Computed values

We ran r²SCAN on LaPtSb (P63mc) and found that its magnetic moment per atom is 0.00 μB/atom.
We ran r²SCAN+rVV10 on InTeI (P2_1/c) and found that its magnetic moment per atom is 0.00 μB/atom.
Measurements on PbI2 (P-3m1) find a density of 6.16 g/cm³ (specific gravity) and a cohesive energy of 140.5 kcal/mol (298 K). When 6H-PbI2 (P3m1) is calculated with r²SCAN+rVV10, the theoretical density is 6.02 g/cm^3, the decomposition energy (negative if stable) is -732 meV per atom and the cohesive energy of the solid is 2.74 eV per atom.
When Hf3TeSe6 (P2_1/m) is calculated with HSE06, the calculated smallest direct gap is 0.91 eV.
We ran r²SCAN on Sr2As (strontium arsenide) (I4/mmm) and found that its E_form is -1.05 eV per atom.
Experiment gives LaNiBN (P4/nmm) a band gap of 0 eV (a metal, no gap). When LaNiBN (P4/nmm) is calculated with r²SCAN, the calculated electronic band gap is 0.00 eV.
We ran r²SCAN on NaHSe (Ama2) and found that its mean atomic volume is 24.6 A^3/atom.
We ran r²SCAN on CaCu2O3 (calcium copper oxide) (Pmmn) and found that its mean atomic volume is 12.2 A^3/atom.
When ScReF7 (I4mm) is calculated with r²SCAN+rVV10, the maximum on-site magnetic moment is 1.29 μB, the volume magnetization μ_0M is 0.00 T and the E(lowest non-FM order) − E(FM) is -133 meV per magnetic atom.
We ran r²SCAN on Pb2Th5O12 (lead thorium oxide) (C2/m) and found that its E_form is -3.48 eV per atom.
When VMoBr6 (P42/m) is calculated with r²SCAN, the mean atomic volume is 31.9 A^3/atom.
When HgCdP8 (P-1) is calculated with r²SCAN, the magnetic moment per atom is 0.00 μB/atom.
When LiBaPO4 (P63) is calculated with PBE, the mean atomic volume is 14.5 A^3/atom.
When Pb3SF4 (R-3m) is calculated with PBE, the theoretical density is 7.44 g/cm^3, the decomposition energy (negative if stable) is 21 meV per atom and the cohesive energy of the solid is 3.96 eV per atom.
When the Gd-Ni-In compound Gd2Ni2In (Cmmm) is calculated with r²SCAN, the maximum on-site magnetic moment is 7.08 μB, the volume magnetization μ_0M is 0.00 T and the magnitude of the spin polarisation of the Fermi-level density of states is 0.0 %.
We ran HSE06 on K3Ba3Bi2Sb (potassium barium bismuth antimonide) (Imm2) and found that its calculated smallest direct gap is 1.46 eV.
We ran r²SCAN on CrO(SeO3) (P2_1/m) and found that its E_form is -1.38 eV per atom.
In experiments on BiCoO3 (P4mm), the Néel temperature is 470 K (C-type). When tetragonal BiCoO3 (P4mm) is calculated with r²SCAN+U+rVV10 fit to orders, Monte Carlo, the Néel temperature from energy mapping is 381 K.
We ran r²SCAN+rVV10 on ZnBeS2 (zinc beryllium sulfide) (R3m) and found that its magnetic moment per atom is 0.00 μB/atom.
We ran r²SCAN on GdCrC2 (P63/mmc) and found that its mean atomic volume is 12.3 A^3/atom.
We ran PBE on YIr4B4 (yttrium iridium boride) (P4_2/n) and found that its magnetic moment per atom is 0.00 μB/atom.
When Rb2VO(P2O7) (Pnma) is calculated with r²SCAN+U (remark: the magnetic order is undecided), the maximum on-site magnetic moment is 0.71 μB and the volume magnetization μ_0M is 0.05 T.
When ThHBr (R-3m) is calculated with r²SCAN+rVV10, the IP of the freestanding monolayer is 4.16 eV, the work function difference ΔΦ between the two faces of a free-standing layer is 0.00 eV, the calculated band gap increase from bulk to freestanding monolayer is 0.00 eV, the net sheet magnetisation of a free-standing layer is 0 μB per nm² and the energy of exfoliation is 17.3 meV/Å^2.
When α-iron(II) sulfate (Cmcm) is calculated with r²SCAN+U, the calculated smallest direct gap is 3.29 eV.